First-principles data

Within a learned potential, quasi-harmonic to first order, on a structure that the potential relaxed and DFT didn't, CsCl-type OsHf is found to have a thermal expansion along c at 300 K by a learned potential of 5.3 10⁻⁶/K.
Mg3BN3 [P63/m] was studied in a learned potential, quasi-harmonic to first order, on a structure that the potential relaxed and DFT didn't, where its thermal expansion along c at 300 K by a learned potential equals 6.4 10⁻⁶/K.